{"compound": "BeCu₂GeS₄", "space_group": "#121", "method": "hybrid DFT (HSE06)", "lattice contribution to the a-axis thermal conductivity at 300 K (HSE06 + BTE) [W m-1 K-1]": 8.83, "lattice thermal conductivity along the b axis at 300 K from the Boltzmann transport equation with HSE06 [W m-1 K-1]": 8.83, "c-axis lattice thermal conductivity at 300 K from the Boltzmann transport equation with HSE06 [W m-1 K-1]": 8.12, "Λ at κ_cum/κ_L = 0.5 (HSE06 phonon BTE, 300 K) [nm]": 119.4, "mean lattice contribution to the thermal conductivity at 300 K with all elements monoisotopic (Boltzmann equation, HSE06) [W m-1 K-1]": 8.72, "four-phonon scattering fraction for heat-carrying phonons at 300 K (BTE, HSE06) [%]": 12.1}
{"compound": "CdSi₂O₅", "space_group": "#55", "method": "hybrid DFT (HSE06)", "lattice contribution to the a-axis thermal conductivity at 300 K (HSE06 + BTE) [W m-1 K-1]": 5.86, "lattice thermal conductivity along the b axis at 300 K from the Boltzmann transport equation with HSE06 [W m-1 K-1]": 9.66, "c-axis lattice thermal conductivity at 300 K from the Boltzmann transport equation with HSE06 [W m-1 K-1]": 7.12, "Λ at κ_cum/κ_L = 0.5 (HSE06 phonon BTE, 300 K) [nm]": 38.1, "mean lattice contribution to the thermal conductivity at 300 K with all elements monoisotopic (Boltzmann equation, HSE06) [W m-1 K-1]": 7.68, "four-phonon scattering fraction for heat-carrying phonons at 300 K (BTE, HSE06) [%]": 6.3}
{"compound": "Ti₂ZnMgO₆", "space_group": "#146", "method": "hybrid DFT (HSE06)", "lattice contribution to the a-axis thermal conductivity at 300 K (HSE06 + BTE) [W m-1 K-1]": 6.17, "lattice thermal conductivity along the b axis at 300 K from the Boltzmann transport equation with HSE06 [W m-1 K-1]": 6.17, "c-axis lattice thermal conductivity at 300 K from the Boltzmann transport equation with HSE06 [W m-1 K-1]": 5.29, "Λ at κ_cum/κ_L = 0.5 (HSE06 phonon BTE, 300 K) [nm]": 40.2, "mean lattice contribution to the thermal conductivity at 300 K with all elements monoisotopic (Boltzmann equation, HSE06) [W m-1 K-1]": 5.92, "four-phonon scattering fraction for heat-carrying phonons at 300 K (BTE, HSE06) [%]": 11.3}
{"compound": "SiPN₃", "space_group": "#4", "method": "hybrid DFT (HSE06)", "lattice contribution to the a-axis thermal conductivity at 300 K (HSE06 + BTE) [W m-1 K-1]": 107.65, "lattice thermal conductivity along the b axis at 300 K from the Boltzmann transport equation with HSE06 [W m-1 K-1]": 119.00, "c-axis lattice thermal conductivity at 300 K from the Boltzmann transport equation with HSE06 [W m-1 K-1]": 112.20, "Λ at κ_cum/κ_L = 0.5 (HSE06 phonon BTE, 300 K) [nm]": 291.3, "mean lattice contribution to the thermal conductivity at 300 K with all elements monoisotopic (Boltzmann equation, HSE06) [W m-1 K-1]": 112.89, "four-phonon scattering fraction for heat-carrying phonons at 300 K (BTE, HSE06) [%]": 4.0}
{"compound": "Zn₄OS₃", "space_group": "#215", "method": "hybrid DFT (HSE06)", "lattice contribution to the a-axis thermal conductivity at 300 K (HSE06 + BTE) [W m-1 K-1]": 21.12, "lattice thermal conductivity along the b axis at 300 K from the Boltzmann transport equation with HSE06 [W m-1 K-1]": 21.12, "c-axis lattice thermal conductivity at 300 K from the Boltzmann transport equation with HSE06 [W m-1 K-1]": 21.12, "Λ at κ_cum/κ_L = 0.5 (HSE06 phonon BTE, 300 K) [nm]": 231.4, "mean lattice contribution to the thermal conductivity at 300 K with all elements monoisotopic (Boltzmann equation, HSE06) [W m-1 K-1]": 21.99, "four-phonon scattering fraction for heat-carrying phonons at 300 K (BTE, HSE06) [%]": 15.6}
{"compound": "Cd₂HgS₃", "space_group": "#9", "method": "hybrid DFT (HSE06)", "lattice contribution to the a-axis thermal conductivity at 300 K (HSE06 + BTE) [W m-1 K-1]": 2.30, "lattice thermal conductivity along the b axis at 300 K from the Boltzmann transport equation with HSE06 [W m-1 K-1]": 2.12, "c-axis lattice thermal conductivity at 300 K from the Boltzmann transport equation with HSE06 [W m-1 K-1]": 2.38, "Λ at κ_cum/κ_L = 0.5 (HSE06 phonon BTE, 300 K) [nm]": 58.4, "mean lattice contribution to the thermal conductivity at 300 K with all elements monoisotopic (Boltzmann equation, HSE06) [W m-1 K-1]": 2.28, "four-phonon scattering fraction for heat-carrying phonons at 300 K (BTE, HSE06) [%]": 28.1}
{"compound": "Lu2HgO4", "space_group": "C2/m", "method": "hybrid DFT (HSE06)", "lattice contribution to the a-axis thermal conductivity at 300 K (HSE06 + BTE) [W m-1 K-1]": 3.85, "lattice thermal conductivity along the b axis at 300 K from the Boltzmann transport equation with HSE06 [W m-1 K-1]": 3.30, "c-axis lattice thermal conductivity at 300 K from the Boltzmann transport equation with HSE06 [W m-1 K-1]": 3.47, "Λ at κ_cum/κ_L = 0.5 (HSE06 phonon BTE, 300 K) [nm]": 25.9, "mean lattice contribution to the thermal conductivity at 300 K with all elements monoisotopic (Boltzmann equation, HSE06) [W m-1 K-1]": 3.36, "four-phonon scattering fraction for heat-carrying phonons at 300 K (BTE, HSE06) [%]": 18.0}
{"compound": "Cu₂SrO₂", "space_group": "#141", "method": "hybrid DFT (HSE06)", "lattice contribution to the a-axis thermal conductivity at 300 K (HSE06 + BTE) [W m-1 K-1]": 2.21, "lattice thermal conductivity along the b axis at 300 K from the Boltzmann transport equation with HSE06 [W m-1 K-1]": 2.21, "c-axis lattice thermal conductivity at 300 K from the Boltzmann transport equation with HSE06 [W m-1 K-1]": 2.43, "Λ at κ_cum/κ_L = 0.5 (HSE06 phonon BTE, 300 K) [nm]": 11.0, "mean lattice contribution to the thermal conductivity at 300 K with all elements monoisotopic (Boltzmann equation, HSE06) [W m-1 K-1]": 2.29, "four-phonon scattering fraction for heat-carrying phonons at 300 K (BTE, HSE06) [%]": 20.5}